ordered W₀.₂₅Mo₀.₇₅S₀.₅Se₁.₅ [Pm, No. 6], neutral S vacancy (next to 1 Mo and 2 W), 24-atom cell, from the pure elements / SCAN+rVV10 (remark: doubtful: it includes the strain energy of another functional's geometry) / ΔEf: 3.76 eV
SrIr5Zn7 [C2], Au substituting for Zn (next to 5 Ir, 1 Sr and 4 Zn), 1 in 14 / DFT (PBEsol) / energy of substitution: 0.47 eV
CoNi [P6̄m2, No. 187], (112̄0) facet, 7.4 Å film / DFT-LDA / computed E_gap: 0.00 eV
Ga2AlAs3 [C2], (100) surface, 12.0 Å film / DFT (r2SCAN) / electron affinity (EA): 4.01 eV
Ta₂WB₂, thin (100)-oriented layer, about 12 Å thick (on the ordered crystal's own axes), with Nb for the outermost Ta / DFT (r2SCAN) / density of states within about 0.2 eV of the Fermi energy: 0.465 states/eV per atom
SrV₃O₈ [C2/m, No. 12] / DFT (r2SCAN) / atomic volume: 14.1 Å³/atom
trinickel nitride [P6₃22, No. 182], (112̄0) facet, 11.4 Å film / GAM (remark: doubtful: it includes the strain energy of another functional's geometry) / specific surface energy: 1.58 J m⁻²
MnAu₃, thin (100)-oriented layer, about 8 Å thick, with Ag for the outermost Au / HSE12s / density of states within about 0.2 eV of the Fermi energy: 0.376 states/eV per atom / largest atomic spin magnetic moment: 4.675 Bohr magnetons
Cu2SnTe3 [Imm2], (100) surface, 8.6 Å film / DFT-LDA (remark: doubtful: it includes the strain energy of another functional's geometry) / specific surface energy: 0.47 J m⁻²
MoCoNi₂Si₅ [I4̄m2, No. 119], (100) facet, 7.5 Å film / DFT (PBEsol) / density of states within about 0.2 eV of the Fermi energy: 0.539 states/eV per atom
Sc₈Ge₃BiTe₄ [R3̄m, No. 166] / DFT (r2SCAN) / unit-cell edge length a: 8.141 Å / c: 20.20 Å
Ca3Pd2Au [P4/mmm], (110) surface, 4.9 Å film / PET-MAD-S 1.6 (machine-learned potential) / specific surface energy: 0.71 J m⁻²
PdAu₃Sn₆ [P3m1, No. 156] / DFT (PBEsol) / atomic volume: 23.2 Å³/atom
SiSe [Cmc21], sheet, 2 layers / r2SCAN+D3(BJ) / conduction-band effective mass: 0.32 m₀
SrCa₂Nb₃O₉ [P3̄m1, No. 164] / DFT (PBEsol) / heat of formation: -2.90 eV atom⁻¹
In₂Te [C2/m, No. 12], (100) facet, 12.9 Å film / DFT (r2SCAN) (remark: doubtful) / WF: 4.47 eV
ordered AgGaS₀.₅Te₁.₅ [C2, No. 5], P atom occupying a Te lattice site (site 1 of 2), 1 in 12 / HISS / computed largest eigenvalue gap in the neighborhood of the Fermi level: 0.932 eV / computed gap between the highest occupied and lowest unoccupied levels: 0.685 eV / total spin moment ms of the cell: 1 Bohr magnetons / largest atomic spin magnetic moment: 0.359 Bohr magnetons
SrPtGa [P6̄m2, No. 187] / DFT-LDA / density of states within about 0.4 eV of the Fermi energy: 0.620 states/eV per atom
InAu2Sb [P4/mmm] / DFT (PBEsol) / atomic volume: 22.4 Å³/atom
Sc₆Co₃AsP₂ [C2, No. 5] / BLYP (remark: doubtful: it includes the strain energy of another functional's geometry) / mixing enthalpy with respect to Amm2 Sc₂CoAs and Amm2 Sc₂CoP: 3.015 meV atom⁻¹
rhombohedral bismuth iron oxide / MGGAC / computed largest eigenvalue gap in the neighborhood of the Fermi level: 2.082 eV / computed gap between the highest occupied and lowest unoccupied levels: 2.082 eV
Pt₄NiCu₄ [I4/mmm, No. 139], (001) facet, 5.5 Å film / DFT (PBEsol) / average nearest-neighbor distance: 2.563 Å / extent of the slab's atomic coordinates along the surface normal: 3.656 Å / minimum atomic pair distance r_min: 2.532 Å
BaAl₃GaO₇ [P6₃, No. 173] / DFT (PBEsol) / shear modulus (VRH average): 81.02 GPa / polycrystalline Young's modulus (Hill): 207.2 GPa / Γ-point frequency of the computational cell's topmost phonon branch: 888.1 1/cm / mixing enthalpy with respect to P63/m BaGa₄O₇ and P63/m BaAl₄O₇: 13.34 meV atom⁻¹ / Poisson's ratio νH in the Hill approximation: 0.279 / speed of sound (longitudinal, polycrystalline): 7.533 km s⁻¹
Mg₂B [C2/m, No. 12] / DFT (PBEsol) (remark: doubtful: it relaxed to a cell whose proportions differ from the given one's by over 8%) / heat of formation: -0.05 eV atom⁻¹